Computed values

When a coherent epitaxial Rh film on Ta(100) is calculated with GGA-PBEsol (remark: the same calculation in r2SCAN+rVV10 missed its lab check on wetting), the incremental formation energy per atom of layer 1 vs. unstrained bulk metal (negative values indicate wetting) is -1.43 eV, the ΔE_f (ML 2) per atom vs. unstrained bulk metal is 0.68 eV, the ΔE_f (ML 3) per atom vs. unstrained bulk metal is 0.23 eV, the surface energy change Δγ at 1 ML, with the film metal referenced to its bulk is -2.12 J/m^2, the cohesive energy per atom of the first monolayer on the substrate, including film–substrate bonding, vs. free atoms (positive = bound) is 8.10 eV and the energy per atom to bury the first monolayer beneath the top substrate layer is 1.00 eV. When SiO₂ (amorphous, OH-terminated, rearranged) with Cl substituted for OH at an areal density of 1.4 nm⁻² (1.45 nm² cell) is calculated with r2SCAN+rVV10 (remark: one patch of a glass that a learned potential made), the E_HOMO of the slab's top half (vs. vacuum level) is -8.24 eV and the lowest unoccupied state in the upper half of the slab, referenced to the vacuum level is -1.84 eV. When the reaction SiClF* → SiCl* + F* on Si/Ti-terminated Ti5Si3(0001) is calculated with RPBE//rev-vdW-DF2 (remark: not checked against measurements; the program warned about an electronic state; its magnetic state may differ from rev-vdW-DF2's), the reaction energy with each species adsorbed separately is -0.47 eV. When a Ga atom (bonded to 3 C, and to N of the surface) of intact adsorbed GaEt3 on (0001) surface of β-Si₃N₄ with NH₂ and NH coverages of 6.0 and 6.0 nm⁻² (coverage 0.67 per nm²) is calculated with r2SCAN ΔSCF on r2SCAN+rVV10 geometries (remark: its lab check passed, but had no case like this; its calibration, in a metal, may not carry over), the Ga 2p3/2 core-level binding energy (CLBE, from the surface's pre-adsorption vacuum level, aligned to one measured peak) is 1119.83 eV. We ran r2SCAN on r2SCAN+rVV10 geometries on an Al atom (bonded to H and 2 C, and to 3 Si of the surface) of intact adsorbed AlHMe2 on pristine p(2×2)-reconstructed Si(100) with buckled dimers (coverage 0.85 per nm²) (remark: at best metastable, as a reacted form is lower) and found that its ground-state partial charge on Al from Bader analysis is 2.18 e. We ran GGA-PBEsol on the band of the Si-N stretch of NH2 bonded to Si (mixed with the motion of the slab's own bonds; antisymmetric Si-N stretch of NH bonded to two Si; 3 modes per cell) on amorphous Si2N2O with 1.7 NH2, 3.4 OH and 3.4 NH per nm² (1.2 nm² cell) (remark: such values missed their lab check in r2SCAN+rVV10; one small patch, and a learned potential made the glass) and found that its intensity-weighted average harmonic wavenumber is 862 cm-1. We ran LAK on r2SCAN geometries on an O atom (neighbours Zn at 2.05 Å (which has 4 O), In at 2.12 Å (5 O), In at 2.12 Å (6 O), Zn at 2.16 Å (5 O); 2.39 Å from the defect) at an O vacancy holding two H (charge +1; as two H on metals; the missing O was bonded to 2 In and 2 Zn; nearest metals Zn at 1.9 Å, In at 2.1 Å, In at 2.3 Å, Zn at 3.0 Å and Zn at 3.4 Å) in indium zinc oxide (amorphous, 1 In per 2 Zn) (remark: a learned potential made the glass; this form is never the stable one in HSE06) and found that its s-orbital spin population in the atom's PAW sphere is 0.004 electrons and its p-electron spin moment of the atom within its PAW sphere is 0.088 electrons. When the reaction 1/2 Cl2(g) → Cl(surface) on Cl-adsorbed InP(110) (θ = 1.4 Cl/nm², initially adsorbate-free surface) (1.47 nm² cell) is calculated with RPBE//r2SCAN+rVV10 (remark: r2SCAN+rVV10 missed its lab check on metals), the average reaction energy from zero to this coverage is -1.31 eV.